{"formula": "Y2BeB2O7", "sg": "P-421m", "xc": "r2SCAN", "E_f [eV atom⁻¹]": -3.30}
{"formula": "Ag1 C2 K1 N2", "sg": "R-3, rhombohedral", "xc": "HSE06", "calculated smallest direct band-gap energy Eg,dir [eV]": 4.05}
{"formula": "Cl3 Ti1", "sg": "C2/m, monoclinic", "xc": "r²SCAN+rVV10", "E_f [eV atom⁻¹]": -1.98, "measured": "Cl3 Ti1 (trigonal): formation enthalpy -732 kJ/mol"}
{"formula": "Ba4 Fe4 O9", "sg": "Fmmm, orthorhombic", "xc": "r2SCAN", "E_f [eV atom⁻¹]": -2.25}
{"formula": "B2 Nd1 O8 Tc1", "sg": "P-1, triclinic", "case": "spin-restricted", "xc": "r²SCAN+rVV10", "compression modulus [GPa]": 28}
{"formula": "F3 O3 P1 Ti1", "sg": "P-1, triclinic", "xc": "r²SCAN+rVV10", "ρ [g/cm^3]": 3.01, "energy relative to the most stable decomposition products [meV/atom]": 15, "E_coh per atom [eV atom⁻¹]": 5.53}
{"formula": "Be1 N4 Si2 Sr1", "sg": "P-62c, hexagonal", "xc": "derived from the RPA on formation and cohesion (on PBEsol's orbitals)", "RPA-calculated energy of formation per atom of nitrogen [eV]": -2.65}
{"formula": "Ta3RhB4", "sg": "Pmmm", "xc": "PBE", "volume [A^3/atom]": 10.9}
{"formula": "S4 Ta1 Tl3", "sg": "I-43m, cubic", "xc": "PBEsol, harmonic", "lowest zone-centre optic phonon wavenumber calculated with PBEsol (negative when imaginary) [cm^-1]": 28, "highest Γ-point phonon frequency without LO-TO splitting (PBEsol) [cm^-1]": 421, "lowest cell-doubling zone-boundary phonon frequency from PBEsol (imaginary frequencies given as negative) [cm^-1]": -8, "largest imaginary phonon frequency from PBEsol (shown as negative, 0 if none) [cm^-1]": -8, "ω_max (PBEsol phonons) [cm^-1]": 423}
{"formula": "O4 Sr1 Tl2", "sg": "Pnma, orthorhombic", "xc": "r2SCAN", "electronic contribution to the dielectric constant from r2SCAN": 5.94}
{"formula": "H4 Te1 Y2", "sg": "P-3m1, trigonal", "xc": "r²SCANh", "total magnetic moment per atom [μB per atom]": 0.00}
{"formula": "B2 Mn1 O6 Pb1", "sg": "R-3, rhombohedral", "xc": "r²SCAN+U", "volume [A^3/atom]": 10.7}
{"formula": "Mo2 O3", "sg": "Immm, orthorhombic", "xc": "r²SCAN+U", "maximum magnetic moment on an individual atom [μB]": 1.71, "magnetisation μ0M [T]": 0.00, "energy change from FM to the most stable non-FM ordering [meV per magnetic atom]": -1379.4}
{"formula": "O9 Sr3 Tm4", "sg": "R3, rhombohedral", "xc": "r2SCAN", "ρ [g/cm^3]": 7.28, "energy relative to the most stable decomposition products [meV/atom]": 56}
{"formula": "Ag1 Cr1 S4 Ti1", "sg": "I2_12_12_1, orthorhombic", "xc": "r2SCAN", "total magnetic moment per atom [μB per atom]": 0.00}
{"formula": "Au2 C3 N3 Tl1", "sg": "R3m, rhombohedral", "xc": "r2SCAN", "volume [A^3/atom]": 20.9}